Calculated properties

r2SCAN molecular dynamics predicts that the recoil ejection of AlF from the surface of AlN(0001), with three F for every four top Al atoms (kick along the outward normal to the group AlF as a whole with ligands that it shared with its neighbours, which has 3 Al-N and 1 F-Al bonds to the surface and whose Al lies 1.81 Å below the highest atom, 1.00 nm² cell at 0 K, one trajectory after a recoil of 13.7 eV, the departing fragment being the kicked atoms with any ligands that hung on them, less any that have broken away) has a magnetization inside the outgoing fragment's atomic spheres at 104.63 fs of 0.25 μ_B, a magnetization inside the outgoing fragment's atomic spheres at 127.31 fs of 0.31 μ_B and a magnetization inside the outgoing fragment's atomic spheres at 163.78 fs of 0.25 μ_B.
r2SCAN molecular dynamics predicts that the recoil ejection of AlF2 from the surface of reconstructed OH-terminated amorphous Al2O3 surface with 7.2 HF/nm² added (kick along the outward normal to the group AlF2 as a whole, which has 1 Al-O and 2 Al-F bonds to the surface and whose Al lies 1.99 Å below the highest atom, 1.11 nm² cell at 0 K, one trajectory after a recoil of 11.28 eV, the departing fragment being the kicked atoms with any ligands that hung on them, less any that have broken away) (remark: may be off, as the trajectory didn't conserve energy well; a learned potential made the glass) has a magnetization inside the outgoing fragment's atomic spheres at 10.3 fs of 0.00 μ_B, a magnetization inside the outgoing fragment's atomic spheres at 19.3 fs of 0.00 μ_B, a magnetization inside the outgoing fragment's atomic spheres at 31.3 fs of 0.00 μ_B, a magnetization inside the outgoing fragment's atomic spheres at 46.3 fs of 0.00 μ_B, a magnetization inside the outgoing fragment's atomic spheres at 62.8 fs of 0.00 μ_B and a magnetization inside the outgoing fragment's atomic spheres at 82.3 fs of 0.00 μ_B.
r2SCAN molecular dynamics predicts that the recoil ejection of WH from the surface of H/W(110) at a coverage of 3.5 atoms/nm² (kick along the outward normal to the group WH as a whole with ligands that it shared with its neighbours, which has 10 W-W and 2 H-W bonds to the surface and whose W lies 1.06 Å below the highest atom, 0.85 nm² cell at 0 K, one trajectory after a recoil of 10.88 eV, the departing fragment being the kicked atoms with any ligands that hung on them, less any that have broken away) has a magnetization inside the outgoing fragment's atomic spheres at 16.19 fs of 0.00 μ_B, a magnetization inside the outgoing fragment's atomic spheres at 31.59 fs of 1.37 μ_B, a magnetization inside the outgoing fragment's atomic spheres at 51.39 fs of 2.24 μ_B, a magnetization inside the outgoing fragment's atomic spheres at 71.19 fs of 3.33 μ_B, a magnetization inside the outgoing fragment's atomic spheres at 97.04 fs of 3.88 μ_B and a magnetization inside the outgoing fragment's atomic spheres at 131.55 fs of 4.18 μ_B.
r2SCAN molecular dynamics predicts that the recoil ejection of SiCl(OH) from the surface of reconstructed OH-terminated amorphous SiO2 surface with 1.4 HCl/nm² added (kick along the outward normal to the group SiCl(OH) as a whole, which has 2 Si-O bonds to the surface and whose Si lies 2.65 Å below the highest atom, 1.45 nm² cell at 0 K, one trajectory after a recoil of 17.84 eV, the departing fragment being the kicked atoms with any ligands that hung on them, less any that have broken away) (remark: may be off, as the trajectory didn't conserve energy well; a learned potential made the glass) has a magnetization inside the outgoing fragment's atomic spheres at 8.22 fs of 0.00 μ_B, a magnetization inside the outgoing fragment's atomic spheres at 16.79 fs of 0.00 μ_B, a magnetization inside the outgoing fragment's atomic spheres at 28.77 fs of 0.00 μ_B, a magnetization inside the outgoing fragment's atomic spheres at 43.65 fs of 0.00 μ_B, a magnetization inside the outgoing fragment's atomic spheres at 64.61 fs of 0.11 μ_B and a magnetization inside the outgoing fragment's atomic spheres at 108.78 fs of 0.00 μ_B.
r2SCAN molecular dynamics gives the recoil ejection of SiH from the surface of (100)-oriented Si slab with a 2×1 reconstruction and every dimer atom singly terminated by H (kick 50° from the outward normal at a random open azimuth to the group SiH as a whole, which has 3 Si-Si bonds to the surface and whose Si lies 1.39 Å below the highest atom, 1.18 nm² cell at 0 K, one trajectory after a recoil of 10.14 eV, the departing fragment being the kicked atoms with any ligands that hung on them, less any that have broken away) a magnetization inside the outgoing fragment's atomic spheres at 155.13 fs of 0.03 μ_B and a magnetization inside the outgoing fragment's atomic spheres at 259.48 fs of 0.00 μ_B.
r2SCAN molecular dynamics gives the recoil ejection of SiH from the surface of β-Si3N4(0001) carrying 6.0 Si–H/nm² and 6.0 NH/nm² (kick along the outward normal to the group SiH as a whole, which has 3 Si-N bonds to the surface and whose Si lies 1.16 Å below the highest atom, 1.50 nm² cell at 0 K, one trajectory after a recoil of 19.9 eV, the departing fragment being the kicked atoms with any ligands that hung on them, less any that have broken away) (remark: may be off, as the trajectory didn't conserve energy well) a magnetization inside the outgoing fragment's atomic spheres at 4.74 fs of 0.00 μ_B, a magnetization inside the outgoing fragment's atomic spheres at 9.6 fs of 0.00 μ_B, a magnetization inside the outgoing fragment's atomic spheres at 15.49 fs of 0.22 μ_B, a magnetization inside the outgoing fragment's atomic spheres at 23.19 fs of 0.33 μ_B, a magnetization inside the outgoing fragment's atomic spheres at 34.41 fs of 0.09 μ_B and a magnetization inside the outgoing fragment's atomic spheres at 196.7 fs of 0.00 μ_B.
r2SCAN molecular dynamics predicts that the recoil ejection of Ge from the surface of initially bare Ge(100), with buckled dimers (p(2×2)), then modified (added O: 0.8 per nm²) (kick along the outward normal to the Ge atom, which has 2 Ge-Ge and 1 Ge-O bonds to the surface and lies 0.07 Å below the highest atom, 1.28 nm² cell at 0 K, one trajectory after a recoil of 6.258 eV, the departing fragment being the kicked atoms with any ligands that hung on them, less any that have broken away) has a magnetization inside the outgoing fragment's atomic spheres at 163.88 fs of 0.00 μ_B and a magnetization inside the outgoing fragment's atomic spheres at 208.88 fs of 0.00 μ_B.
r2SCAN molecular dynamics predicts that the recoil ejection of HfF2 from the surface of F-exchanged hydroxylated monoclinic HfO2(-111) slab with 2.3 terminal and 2.3 bridging OH nm⁻² and 3.1 F nm⁻² in place of OH (kick along the outward normal to the group HfF2 as a whole with ligands that it shared with its neighbours, which has 5 Hf-O and 1 F-Hf bonds to the surface and whose Hf lies 1.85 Å below the highest atom, 1.31 nm² cell at 0 K, one trajectory after a recoil of 17.37 eV, the departing fragment being the kicked atoms with any ligands that hung on them, less any that have broken away) (remark: may be off, as the trajectory didn't conserve energy well) has a magnetization inside the outgoing fragment's atomic spheres at 155.8 fs of 0.00 μ_B, a magnetization inside the outgoing fragment's atomic spheres at 205.3 fs of 0.00 μ_B and a magnetization inside the outgoing fragment's atomic spheres at 263.8 fs of 0.00 μ_B.
r2SCAN molecular dynamics predicts that the recoil ejection of InF from the surface of fluorinated C-type In2O3(111) with 3.4 bridging F per nm² (kick along the outward normal to the group InF as a whole with ligands that it shared with its neighbours, which has 3 In-O, 2 In-F and 2 F-In bonds to the surface and whose In lies 1.50 Å below the highest atom, 1.78 nm² cell at 0 K, one trajectory after a recoil of 12.94 eV, the departing fragment being the kicked atoms with any ligands that hung on them, less any that have broken away) has a magnetization inside the outgoing fragment's atomic spheres at 139.3 fs of 0.00 μ_B, a magnetization inside the outgoing fragment's atomic spheres at 178.28 fs of 0.00 μ_B, a magnetization inside the outgoing fragment's atomic spheres at 226.28 fs of 0.00 μ_B and a magnetization inside the outgoing fragment's atomic spheres at 289.28 fs of 0.00 μ_B.
r2SCAN molecular dynamics predicts that the recoil ejection of MoN from the surface of N/Mo(110) at a coverage of 1.2 atoms/nm² (kick along the outward normal to the group MoN as a whole with ligands that it shared with its neighbours, which has 10 Mo-Mo and 3 N-Mo bonds to the surface and whose Mo lies 1.10 Å below the highest atom, 0.84 nm² cell at 0 K, one trajectory after a recoil of 9.319 eV, the departing fragment being the kicked atoms with any ligands that hung on them, less any that have broken away) has a magnetization inside the outgoing fragment's atomic spheres at 147.86 fs of 4.22 μ_B, a magnetization inside the outgoing fragment's atomic spheres at 201.01 fs of 4.46 μ_B and a magnetization inside the outgoing fragment's atomic spheres at 228.41 fs of 4.55 μ_B.
r2SCAN molecular dynamics predicts that the recoil ejection of GaCl from the surface of HCl-dosed clean amorphous InGaZnO4, 7.7 HCl/nm² (kick along the outward normal to the group GaCl as a whole with ligands that it shared with its neighbours, which has 3 Ga-O, 1 Ga-Cl and 1 Cl-Zn bonds to the surface and whose Ga lies 4.11 Å below the highest atom, 1.16 nm² cell at 0 K, one trajectory after a recoil of 12.54 eV, the departing fragment being the kicked atoms with any ligands that hung on them, less any that have broken away) (remark: may be off, as the trajectory didn't conserve energy well; a learned potential made the glass) has a magnetization inside the outgoing fragment's atomic spheres at 380.26 fs of 0.00 μ_B and a magnetization inside the outgoing fragment's atomic spheres at 441.58 fs of 0.00 μ_B.
r2SCAN molecular dynamics gives the recoil ejection of ZnF from the surface of fluorinated wurtzite ZnO(0001), with 5.6 bridging F per nm² (kick along the outward normal to the group ZnF as a whole with ligands that it shared with its neighbours, which has 3 Zn-O, 1 Zn-F and 2 F-Zn bonds to the surface and whose Zn lies 1.10 Å below the highest atom, 1.08 nm² cell at 0 K, one trajectory after a recoil of 6.233 eV, the departing fragment being the kicked atoms with any ligands that hung on them, less any that have broken away) (remark: may be off, as the trajectory didn't conserve energy well) a magnetization inside the outgoing fragment's atomic spheres at 198.92 fs of 0.00 μ_B.